compound	symmetry	system	method	computed smallest direct gap [eV]
La2CI2	P-3m1	on the lattice of Y2CI2	HSE12s	0.653